Calculated properties

[r2SCAN+rVV10] ZrRhSb [F-43m]: ΔrE for release of Sb(s) = 1.68 eV per Sb atom
[r2SCAN+rVV10] B3 AlSb: ΔrE for release of Sb(s) = 0.48 eV per Sb atom